Computed values

We ran PBEsol on HSE06 geometries on the vacancy-Ca pair (VO–CaZr) in monoclinic zirconium oxide (P21/c) (charge -1, spin 1/2, on the O site with 3 Zr at a mean 2.09 Å, about C1 symmetry, nucleus: Zr with 6 O at 2.05 to 2.27 Å, 3.48 Å from the atom with the most spin) (remark: hardly checked against measurements for such a metal; the orbital term is left out, and may be large; the isotropic part lacks core polarization) and found that its b(⁹¹Zr) (axial hf coupling, A∥ = a + 2b) is -12.3 MHz.